Simulation summary

Within HSE06 with spin–orbit coupling, antimony incorporated in the film on the silicon site surrounded by 5 titanium and 4 silicon atoms (site 13) in sample 4 of silicon contacted with amorphous Ti0.33Si0.67 is found to have an energy of segregation from the bulk of 0.77 eV and a shift in the Schottky barrier for electrons of -0.106 eV. the antimony dopant replacing germanium at site 3 of atomic plane 2 (coordinated by 1 Ge and 3 Si) at the interface between Si0.5Ge0.5 and amorphous Ti0.33(Si,Ge)0.67, sample 1 was studied in r2SCAN (VASP, relaxed), where its energy of segregation from the bulk equals -0.622 eV, its shift in the Schottky barrier for electrons equals -0.599 eV and its excess volume introduced by the dopant equals 7.81 Å^3. S_Ge on the film side of the a-Ti0.50(Si,Ge)0.50/Si0.5Ge0.5 contact (sample 20, site 2, neighbors: 2 Ti + 2 Ge + 2 Si) was studied in HSE06 with spin–orbit coupling (remark: the film changed), where its energy of segregation from the bulk equals -2.63 eV and its shift in the Schottky barrier for electrons equals 0.0592 eV. Within r2SCAN (VASP, relaxed, k points: 6), substitutional As on Si site 1 of plane 3, with 4 Si nearest neighbors, in sample 2 of an amorphous Co0.50Si0.50 contact to Si is found to have an energy of segregation from the bulk of -0.809 eV, a shift in the Schottky barrier for electrons of -0.572 eV and an excess volume introduced by the dopant of 1.97 Å^3. Within PET-MAD (a learned potential, unrelaxed), the aluminum impurity in a cavity of the amorphous Ti0.50Ge0.50 overlayer at its contact with the germanium substrate (site 1, neighbouring 1 Ti and 5 Ge, sample 3) is found to have an energy of segregation from the bulk of 0.671 eV. Within PET-MAD (a learned potential, unrelaxed), P for Si in plane 3 (site 2, with 2 Ge and 2 Si as neighbours) at a contact of amorphous Ti0.50(Si,Ge)0.50 on Si0.5Ge0.5, sample 12 is found to have an energy of segregation from the bulk of -0.0624 eV. B for Si in plane 4 (site 1, with 4 Si as neighbours) at a contact of amorphous Co0.50Si0.50 on Si, sample 3 was studied in r2SCAN (our DFT code, on VASP's structure), where its energy of segregation from the bulk equals -0.213 eV and its shift in the Schottky barrier for electrons equals 0.715 eV. Within HSE06 with spin–orbit coupling, the aluminum dopant replacing germanium at site 3 of atomic plane 5 (coordinated by 1 Ge and 3 Si) at the interface between Si0.5Ge0.5 and amorphous Ti0.33(Si,Ge)0.67, sample 4 is found to have an energy of segregation from the bulk of -0.443 eV and a shift in the Schottky barrier for electrons of 1.02 eV. Within r2SCAN (VASP, relaxed), Al for Si in plane 1 (site 3, with 2 Ti and 3 Si as neighbours) at a contact of amorphous Ti0.50Si0.50 on Si, sample 10 is found to have an energy of segregation from the bulk of -1.04 eV, a shift in the Schottky barrier for electrons of 0.155 eV and an excess volume introduced by the dopant of 3.71 Å^3. the Se-for-Si substitution in layer 1 of a-Ti0.50Si0.50/Si interface sample 16 (site 1, NN: 2 Ti + 4 Si) was studied in PET-MAD (a learned potential, unrelaxed), where its energy of segregation from the bulk equals -1.13 eV. Within PET-MAD (a learned potential, unrelaxed), P for Si in the film (site 4, with 5 Ti and 3 Si as neighbours) at a contact of amorphous Ti0.50Si0.50 on Si, sample 14 is found to have an energy of segregation from the bulk of -0.297 eV. the In-for-Si substitution in layer 2 of a-Ti0.50Si0.50/Si interface sample 19 (site 4, NN: 1 Ti + 4 Si) was studied in PET-MAD (a learned potential, unrelaxed), where its energy of segregation from the bulk equals -0.454 eV. Within PET-MAD (a learned potential, unrelaxed), the S-for-Si substitution in layer 2 of a-Ti0.50Si0.50/Si interface sample 6 (site 4, NN: 2 Ti + 4 Si) is found to have an energy of segregation from the bulk of -0.263 eV. Within HSE06 with spin–orbit coupling, As_Si on the film side of the a-Ti0.62(Si,Ge)0.38/Si0.5Ge0.5 interface (sample 1, site 5, coordination: 8 Ti + 1 Ge) is found to have an energy of segregation from the bulk of -1.48 eV and a shift in the Schottky barrier for electrons of -0.0176 eV. substitutional As on Si site 1 of plane 1, with 4 Si nearest neighbors, in sample 3 of an amorphous Ti0.33Si0.67 contact to Si was studied in PET-MAD (a learned potential, unrelaxed), where its energy of segregation from the bulk equals -0.115 eV. the boron impurity in a cavity of the amorphous Ti0.50Si0.50 overlayer at its contact with the silicon substrate (site 2, neighbouring 1 Ti and 2 Si, sample 4) was studied in HSE06 with spin–orbit coupling, where its energy of segregation from the bulk equals -1.02 eV and its shift in the Schottky barrier for electrons equals 0.309 eV. Within r2SCAN (VASP, relaxed, k points: 4), substitutional B on Si site 1 of plane 2, with 4 Si nearest neighbors, in sample 3 of an amorphous Zr0.50Si0.50 contact to Si is found to have an energy of segregation from the bulk of -0.656 eV, a shift in the Schottky barrier for electrons of 0.342 eV and an excess volume introduced by the dopant of -12.7 Å^3. substitutional Ga on Si site 2 of plane 4, with 4 Si nearest neighbors, in sample 2 of an amorphous Co0.50Si0.50 contact to Si was studied in r2SCAN (our DFT code, unrelaxed), where its energy of segregation from the bulk equals -0.172 eV and its shift in the Schottky barrier for electrons equals 0.447 eV. the B_Si point defect in layer 1 of Si0.5Ge0.5/a-Ti0.50(Si,Ge)0.50 interface sample 1 (site 1, coordination environment: 1 Ti, 1 Ge, 3 Si) was studied in HSE06 with spin–orbit coupling, where its energy of segregation from the bulk equals -0.649 eV and its shift in the Schottky barrier for electrons equals 0.282 eV. Within PET-MAD (a learned potential, unrelaxed), Sn for Si in the film (site 9, with 6 Ti and 3 Si as neighbours) at a contact of amorphous Ti0.50Si0.50 on Si, sample 1 is found to have an energy of segregation from the bulk of 0.667 eV. Ga substituting for Si on the film side of the a-Ti0.50(Si,Ge)0.50/Si0.5Ge0.5 contact (site 3, coordinated to 6 Ti, 1 Ge and 1 Si, sample 9) was studied in r2SCAN (VASP, relaxed), where its energy of segregation from the bulk equals -0.416 eV, its shift in the Schottky barrier for electrons equals -0.00487 eV and its excess volume introduced by the dopant equals -1.20 Å^3. Within PET-MAD (a learned potential, unrelaxed), Se for Ge in plane 1 (site 2, with 3 Ti, 2 Ge and 1 Si as neighbours) at a contact of amorphous Ti0.50(Si,Ge)0.50 on Si0.5Ge0.5, sample 2 is found to have an energy of segregation from the bulk of -1.69 eV. Within r2SCAN (VASP, relaxed), the indium dopant replacing germanium at site 3 of atomic plane 2 (coordinated by 1 Ge and 3 Si) at the interface between Si0.5Ge0.5 and amorphous Ti0.33(Si,Ge)0.67, sample 3 is found to have an energy of segregation from the bulk of -0.103 eV, a shift in the Schottky barrier for electrons of 0.235 eV and an excess volume introduced by the dopant of -1.54 Å^3. In for Si in plane 2 (site 1, with 1 Hf and 4 Si as neighbours) at a contact of amorphous Hf0.50Si0.50 on Si, sample 3 was studied in r2SCAN (VASP, relaxed, spin orbit: False), where its energy of segregation from the bulk equals -1.25 eV, its shift in the Schottky barrier for electrons equals 0.171 eV and its excess volume introduced by the dopant equals 5.91 Å^3. Within r2SCAN (VASP, relaxed), the C-for-Si substitution in layer 1 of a-Ti0.50Si0.50/Si interface sample 7 (site 3, NN: 4 Ti + 2 Si) is found to have an energy of segregation from the bulk of -0.604 eV, a shift in the Schottky barrier for electrons of -0.0138 eV and an excess volume introduced by the dopant of -18.7 Å^3. Within HSE06 with spin–orbit coupling, gallium incorporated in the film on the germanium site surrounded by 7 titanium and 1 germanium atoms (site 7) in sample 1 of germanium contacted with amorphous Ti0.50Ge0.50 is found to have an energy of segregation from the bulk of 0.17 eV and a shift in the Schottky barrier for electrons of 0.0212 eV. the Sb-for-Si substitution in layer 1 of a-Co0.50Si0.50/Si interface sample 2 (site 3, NN: 4 Co + 2 Si) was studied in HSE06 (VASP, unrelaxed), where its energy of segregation from the bulk equals -1.29 eV and its shift in the Schottky barrier for electrons equals -0.308 eV. Within PET-MAD (a learned potential, unrelaxed), boron incorporated in the film on the germanium site surrounded by 5 titanium and 2 germanium atoms (site 3) in sample 1 of germanium contacted with amorphous Ti0.50Ge0.50 is found to have an energy of segregation from the bulk of 0.352 eV. substitutional Ga on Si site 1 of plane 3, with 4 Si nearest neighbors, in sample 3 of an amorphous Zr0.50Si0.50 contact to Si was studied in HSE06 (VASP, unrelaxed), where its energy of segregation from the bulk equals -0.747 eV and its shift in the Schottky barrier for electrons equals 0.639 eV. Within PET-MAD (a learned potential, unrelaxed), substitutional Se on Si site 1 of plane 4, with 4 Si nearest neighbors, in sample 3 of an amorphous Pt0.50Si0.50 contact to Si is found to have an energy of segregation from the bulk of -0.159 eV. Within r2SCAN (VASP, relaxed, spin orbit: False), Sn for Si in plane 2 (site 3, with 2 Zr and 4 Si as neighbours) at a contact of amorphous Zr0.50Si0.50 on Si, sample 2 is found to have an energy of segregation from the bulk of 0.00462 eV, a shift in the Schottky barrier for electrons of -0.0948 eV and an excess volume introduced by the dopant of 6.85 Å^3. Within r2SCAN (VASP, relaxed, k points: 4), substitutional B on Si site 1 of plane 3, with 4 Si nearest neighbors, in sample 1 of an amorphous Ni0.50Si0.50 contact to Si is found to have an energy of segregation from the bulk of -0.424 eV, a shift in the Schottky barrier for electrons of 0.428 eV and an excess volume introduced by the dopant of -10.1 Å^3.